{"formula": "CuInO3", "sg": "R3m, No. 160", "case": "(11-20) face, 8.5-Å-thick slab", "xc": "hybrid DFT (HSE06)", "remark": "doubtful: the cells may differ in a second way, such as a distortion that only some of them made, so their differences needn't come from the stated change", "CBM depth below vacuum [eV]": 5.31}
{"formula": "lanthanum titanium trioxide", "sg": "C2/m, No. 12", "case": "(001) face, 5.8-Å-thick slab", "xc": "hybrid DFT (HSE06)", "CBM depth below vacuum [eV]": 2.37}
{"formula": "CsKCd2P2", "sg": "P-3m1, No. 164", "case": "(11-20) face, 6.6-Å-thick slab", "xc": "DFT-PBEsol", "CBM depth below vacuum [eV]": 3.15}
{"formula": "LaInOSe2", "sg": "P4/nmm, No. 129", "case": "(100) face, 8.2-Å-thick slab", "xc": "hybrid DFT (HSE06)", "CBM depth below vacuum [eV]": 2.84}
{"formula": "YInSe2", "sg": "R3m, No. 160", "case": "(11-20) face, 6.1-Å-thick slab", "xc": "HISS", "CBM depth below vacuum [eV]": 2.66}
{"formula": "uranium(VI) oxide", "sg": "P212121, No. 19", "case": "(100) face, 7.8-Å-thick slab", "xc": "r2SCAN+rVV10", "CBM depth below vacuum [eV]": 5.82}
{"formula": "CoAs2O6", "sg": "P-31m", "case": "(10-11) surface, 12.1 Å film", "xc": "DFT (r2SCAN)", "remark": "not the ground state", "CBM depth below vacuum [eV]": 5.14}
{"formula": "KLiZnO2", "sg": "C2/m, No. 12", "case": "(100) face, 9.3-Å-thick slab", "xc": "DFT-PBEsol", "CBM depth below vacuum [eV]": 1.23}
{"formula": "NaAg2Cl3", "sg": "I4/mmm", "case": "(001) surface, 16.4 Å film", "xc": "DFT-PBEsol", "CBM depth below vacuum [eV]": 4.42}
{"formula": "SbBO3", "case": "P_{Sb} in a sheet, substitution level 1/6", "xc": "DFT (r2SCAN)", "remark": "doubtful", "CBM depth below vacuum [eV]": 2.32}
{"formula": "calcium titanium oxide", "sg": "R-3, No. 148", "case": "(10-11) face, 17.4-Å-thick slab", "xc": "hybrid DFT (HSE06)", "CBM depth below vacuum [eV]": 0.93}
{"formula": "Pb3Sn2SeTe4", "sg": "I4/mmm", "case": "(100) surface, 8.9 Å film", "xc": "hybrid DFT (HSE06)", "CBM depth below vacuum [eV]": 3.81}
{"formula": "Cs2Li3At5", "sg": "C2/m", "case": "(010) surface, 9.6 Å film", "xc": "HSEsol", "CBM depth below vacuum [eV]": 2.21}
{"formula": "Cd4Se3Te", "sg": "R3m, No. 160", "case": "(11-20) face, 6.6-Å-thick slab", "xc": "DFT (r2SCAN)", "CBM depth below vacuum [eV]": 3.93}
{"formula": "GaAlAsSb", "sg": "R3m, No. 160", "case": "(11-20) face, 4.2-Å-thick slab", "xc": "r2SCAN+D4", "CBM depth below vacuum [eV]": 3.66}
{"formula": "SrMg2P2", "sg": "P-3m1, No. 164", "case": "(11-20) face, 12.8-Å-thick slab", "xc": "DFT (r2SCAN)", "CBM depth below vacuum [eV]": 2.39}
{"formula": "Fr2MgF4", "sg": "I4/mmm", "case": "(100) surface, 10.5 Å film", "xc": "HISS", "CBM depth below vacuum [eV]": 1.24}
{"formula": "SrHOBr", "sg": "P63mc, No. 186", "case": "(11-20) face, 10.4-Å-thick slab", "xc": "DFT (r2SCAN)", "CBM depth below vacuum [eV]": 1.37}
{"formula": "bismuth indate", "sg": "R3c, No. 161", "case": "(11-20) face, 11.7-Å-thick slab", "xc": "HISS+SOC", "CBM depth below vacuum [eV]": 3.28}
{"formula": "CuZn2P2O8", "sg": "P-1, No. 2", "case": "(001) face, 12.3-Å-thick slab", "xc": "r2SCAN+D3(BJ)", "CBM depth below vacuum [eV]": 5.93}
{"formula": "SrMnTeO6", "sg": "P312, No. 149", "case": "(11-20) face, 5.1-Å-thick slab", "xc": "BEEF-vdW", "CBM depth below vacuum [eV]": 5.37}
{"formula": "Sr2Cu2HfSe5", "sg": "C2/m, No. 12", "case": "(010) face, 4.0-Å-thick slab", "xc": "HISS+SOC", "CBM depth below vacuum [eV]": 2.87}
{"formula": "LuBiO3", "sg": "R3c, No. 161", "case": "(11-20) face, 11.8-Å-thick slab", "xc": "HISS", "CBM depth below vacuum [eV]": 2.70}
{"formula": "MgAg2TiSe4", "sg": "I-4, No. 82", "case": "(100) face, 8.9-Å-thick slab", "xc": "HISS", "CBM depth below vacuum [eV]": 4.53}